Simulation summary

We ran r2SCAN on the O 1s core level of Sr2Cu3O5 (space group Cmmm) (reference: IrO2, in space group 136) and found that its binding energy with respect to the top of the valence band is 528.67 eV, its core-level shift is -1.33 eV, its initial-state core-level shift is -2.12 eV and its screening contribution to the core-level shift is 0.80 eV. When the Zn(2p) photoemission peak of chalcopyrite zinc tin arsenide (reference: zinc, in space group 194) is calculated with r2SCAN, the binding energy with respect to the top of the valence band is 1021.46 eV, the core-level shift is -0.34 eV, the initial-state core-level shift is -0.90 eV and the screening contribution to the core-level shift is 0.56 eV. When the Y(3d) photoemission peak of YCuS2 (space group Pnma) (reference: yttrium, in space group 194) is calculated with r2SCAN, the binding energy with respect to the top of the valence band is 156.79 eV, the core-level shift is 0.99 eV, the initial-state core-level shift is -0.26 eV and the screening contribution to the core-level shift is 1.25 eV. When the Sb(3d) photoemission peak of magnesium antimonate (MgSb2O6) (space group P42/mnm) (reference: antimony, in space group 166) is calculated with r2SCAN, the binding energy with respect to the top of the valence band is 528.83 eV, the core-level shift is 0.63 eV, the initial-state core-level shift is -1.18 eV and the screening contribution to the core-level shift is 1.81 eV. When the Al(2p3/2) photoemission peak of orthorhombic aluminum molybdate is calculated with HSE06, the binding energy with respect to the top of the valence band is 70.89 eV. When the Mg(2p) photoemission peak of MgIn2GeN4 (space group I-42m) (reference: magnesium, in space group 194) is calculated with r2SCAN, the binding energy with respect to the top of the valence band is 48.19 eV, the core-level shift is -1.31 eV, the initial-state core-level shift is -2.86 eV and the screening contribution to the core-level shift is 1.55 eV. We ran r2SCAN on the Te(3d) photoemission peak of Cd4Te3Se (space group P-43m) (reference: NiTe2, in space group 164) and found that its binding energy with respect to the top of the valence band is 571.94 eV, its core-level shift is -0.68 eV, its initial-state core-level shift is -1.62 eV and its screening contribution to the core-level shift is 0.94 eV. When the Cl(2p3/2) photoemission peak of finnemanite (Pb5As3O9Cl) is calculated with HSE06, the binding energy with respect to the top of the valence band is 195.95 eV. When the Nb 3d core level of NbVO5 (space group Pnma) (reference: niobium, in space group 229) is calculated with r2SCAN, the binding energy with respect to the top of the valence band is 204.97 eV, the core-level shift is 2.67 eV, the initial-state core-level shift is 0.99 eV and the screening contribution to the core-level shift is 1.69 eV. We ran r2SCAN on the N(1s) photoemission peak of delafossite CuNbN2 (reference: TiN, in space group 225) and found that its binding energy with respect to the top of the valence band is 395.82 eV, its core-level shift is -1.35 eV, its initial-state core-level shift is -1.44 eV and its screening contribution to the core-level shift is 0.09 eV. We ran HSE06 on the In(3d5/2) photoemission peak of InGa7Sb8 (space group F-43m) and found that its binding energy with respect to the top of the valence band is 441.45 eV. We ran r2SCAN+U on the Cr(2p3/2) photoemission peak of chromium(III) fluoride (CrF3) (space group R-3c) and found that its binding energy with respect to the top of the valence band is 577.96 eV. When the C(1s) photoemission peak of La(CN2)F (space group Cmcm) is calculated with HSE06, the binding energy with respect to the top of the valence band is 284.57 eV. We ran r2SCAN on the Se 3d core level of CdZn7Se8 (space group F-43m) (reference: 2H-NbSe2, in space group 194) and found that its binding energy with respect to the top of the valence band is 53.41 eV, its core-level shift is 0.31 eV, its initial-state core-level shift is -0.45 eV and its screening contribution to the core-level shift is 0.76 eV. We ran HSE06 on the Te 3d5/2 core level of beta-TeO2 (space group Pbca) and found that its binding energy with respect to the top of the valence band is 571.21 eV. When the I(3d5/2) photoemission peak of lead chloride iodide (PbICl) (space group Pnma) is calculated with HSE06, the binding energy with respect to the top of the valence band is 614.15 eV. When the O(1s) photoemission peak of α-iron(III) oxide (reference: IrO2, in space group 136) is calculated with r2SCAN, the binding energy with respect to the top of the valence band is 528.51 eV, the core-level shift is -1.49 eV, the initial-state core-level shift is -2.11 eV and the screening contribution to the core-level shift is 0.62 eV. We ran HSE06 on the O 1s core level of Sr2Nb2O7 (space group Cmcm) and found that its binding energy with respect to the top of the valence band is 526.50 eV. We ran r2SCAN on the Mo 3d core level of Bi2MoO6 (space group Pca21) (reference: molybdenum, in space group 229) and found that its binding energy with respect to the top of the valence band is 230.19 eV, its core-level shift is 2.29 eV, its initial-state core-level shift is 0.91 eV and its screening contribution to the core-level shift is 1.38 eV. We ran HSE06 on the Pb 4f7/2 core level of K4PbF6 (space group R-3c) and found that its binding energy with respect to the top of the valence band is 135.26 eV. We ran r2SCAN on the Zr(3d) photoemission peak of baddeleyite (zirconium dioxide) (reference: zirconium, in space group 194) and found that its binding energy with respect to the top of the valence band is 179.62 eV, its core-level shift is 0.82 eV, its initial-state core-level shift is -1.29 eV and its screening contribution to the core-level shift is 2.11 eV. We ran HSE06 on the Pd(3d5/2) photoemission peak of verbeekite (palladium diselenide) and found that its binding energy with respect to the top of the valence band is 334.01 eV. When the O(1s) photoemission peak of Ca3SiO (space group Pnma) (reference: IrO2, in space group 136) is calculated with r2SCAN, the binding energy with respect to the top of the valence band is 530.49 eV, the core-level shift is 0.49 eV, the initial-state core-level shift is -0.58 eV and the screening contribution to the core-level shift is 1.07 eV. We ran HSE06 on the Zn 2p3/2 core level of stannite Cu2ZnSiTe4 (space group I-42m) and found that its binding energy with respect to the top of the valence band is 1019.22 eV.